single N-for-Al substitution 2.1 Å under the mixed Al–Ni termination of NiAl(110), N displaced from the lattice site after relaxation
functional: r2SCAN+rVV10 on rescaled rev-vdW-DF2 geometries
remark: the same calculation in rev-vdW-DF2 missed its lab check on pure metals; metastable, as the impurity lies lower away from the site
E_form(N_Al) with respect to NH3(g) − 3/2 H2(g) and solid Al: 4.03 eV
segregation energy relative to the equivalent site 4.2 Å below the surface (negative if this site is favored): -0.70 eV

Sb in place of one Si atom 3.5 Å below the Ni-terminated δ-Ni2Si(100) surface, axes b < a < c
functional: r2SCAN+rVV10 on rescaled rev-vdW-DF2 geometries
remark: the same calculation in rev-vdW-DF2 missed its lab check on pure metals; the clean slab may be magnetic
E_form(Sb_Si) with respect to SbH3(g) − 3/2 H2(g) and solid Si: 0.61 eV

B in place of one Al atom in the top plane of the Al-terminated Al3Ta(110) surface
functional: RPBE on rescaled rev-vdW-DF2 geometries
remark: the same calculation in rev-vdW-DF2 missed its lab check on pure metals
E_form(B_Al) with respect to BH3(g) − 3/2 H2(g) and solid Al: 0.58 eV
segregation energy relative to the equivalent site 5.3 Å below the surface (negative if this site is favored): -0.84 eV

substitutional Ta impurity at a lattice site 4.6 Å beneath the (10-10) surface of Ru
functional: r2SCAN+rVV10 on rescaled rev-vdW-DF2 geometries
remark: the same calculation in rev-vdW-DF2 missed its lab check on pure metals
energy to replace one ruthenium atom with tantalum using the elemental solids as reservoirs: -0.79 eV

substitutional Ta impurity at a lattice site 4.5 Å beneath the (0001) surface of Ti
functional: RPBE on rescaled rev-vdW-DF2 geometries
remark: the same calculation in rev-vdW-DF2 missed its lab check on pure metals; magnetic, but relaxed without spin
energy to replace one titanium atom with tantalum using the elemental solids as reservoirs: 0.29 eV

one C atom filling a single Si vacancy in the uppermost plane of the Co/Si-terminated CoSi2 (110) facet, C displaced from the lattice site after relaxation
functional: r2SCAN+rVV10 on rescaled rev-vdW-DF2 geometries
remark: the same calculation in rev-vdW-DF2 missed its lab check on pure metals
substitutional defect formation energy (μ_C from gaseous CH4 minus 2 H2, μ_Si from bulk solid Si): 3.66 eV
segregation energy relative to the equivalent site 3.8 Å below the surface (negative if this site is favored): -0.44 eV

Cl substituting for one Si atom at a depth of 3.0 Å in Co/Si-terminated CoSi(100)
functional: rev-vdW-DF2
remark: this method missed its lab check on pure metals; the clean slab may be magnetic
reaction energy for substituting Cl for Si, consuming HCl(g) and yielding ½ H2(g) and Si(s): 4.42 eV

Co_Ta in the outermost atomic layer of Ta(110)
functional: BEEF-vdW on rescaled rev-vdW-DF2 geometries
remark: the same calculation in rev-vdW-DF2 missed its lab check on pure metals; a lower magnetic state may have been missed
substitution energy E_sub (Co from FM bulk Co, Ta to bulk Ta): -0.29 eV

Pd in place of one Al atom in the top plane of the Al-terminated RuAl(100) surface
functional: r2SCAN+rVV10 on rescaled rev-vdW-DF2 geometries
remark: the same calculation in rev-vdW-DF2 missed its lab check on pure metals
energy to replace one aluminum atom with palladium using the elemental solids as reservoirs: 1.50 eV
segregation energy relative to the equivalent site 5.8 Å below the surface (negative if this site is favored): -1.00 eV

substitutional Pt on one Si site 1.9 Å below the Si-terminated TaSi2(10-12) surface
functional: BEEF-vdW on rescaled rev-vdW-DF2 geometries
remark: the same calculation in rev-vdW-DF2 missed its lab check on pure metals
energy to replace one silicon atom with platinum using the elemental solids as reservoirs: 0.70 eV
segregation energy relative to the equivalent site 4.2 Å below the surface (negative if this site is favored): -0.34 eV

W_Mo defect 2.4 Å beneath the Si-terminated hexagonal MoSi2(10-11) surface
functional: BEEF-vdW on rescaled rev-vdW-DF2 geometries
remark: the same calculation in rev-vdW-DF2 missed its lab check on pure metals
energy to replace one molybdenum atom with tungsten using the elemental solids as reservoirs: 0.53 eV
segregation energy relative to the equivalent site 4.6 Å below the surface (negative if this site is favored): 0.03 eV

substitutional Ga on one Si site 3.2 Å below the Si-terminated Mo3Si(110) surface
functional: BEEF-vdW on rescaled rev-vdW-DF2 geometries
remark: the same calculation in rev-vdW-DF2 missed its lab check on pure metals
E_form(Ga_Si) with respect to GaH3(g) − 3/2 H2(g) and solid Si: -0.75 eV

Al in place of one N atom in the top plane of the N-terminated ε-TaN(10-11) surface, Al displaced from the lattice site after relaxation
functional: RPBE on rescaled rev-vdW-DF2 geometries
remark: the same calculation in rev-vdW-DF2 missed its lab check on pure metals; metastable, as the impurity lies lower away from the site
substitution energy (Al taken from solid Al, N returned to gaseous NH3 minus 3/2 H2): 1.81 eV
segregation energy relative to the equivalent site 4.8 Å below the surface (negative if this site is favored): -5.51 eV

Pt on Ta's site in amorphous Ta4N5, mean over sites
functional: PBEsol on r2SCAN geometries
remark: not checked against measurements; a learned potential made the glass
ΔE_sub, reference: bulk Pt, bulk Ta: 2.47 eV

Sb in place of one Sc atom 4.9 Å below the Al/Sc-terminated Al3Sc(111) surface
functional: rev-vdW-DF2
remark: this method missed its lab check on pure metals
E_form(Sb_Sc) with respect to SbH3(g) − 3/2 H2(g) and solid Sc: 2.25 eV

I in place of one Rh atom 0.7 Å below the stepped Rh(211) surface, I relaxes off the site
functional: r2SCAN+rVV10 on rescaled rev-vdW-DF2 geometries
remark: the same calculation in rev-vdW-DF2 missed its lab check on pure metals; the slab may have a lower magnetic state; metastable, as the impurity lies lower away from the site
reaction energy for substituting I for Rh, consuming HI(g) and yielding ½ H2(g) and Rh(s): -1.32 eV
segregation energy relative to the equivalent site 4.5 Å below the surface (negative if this site is favored): -3.93 eV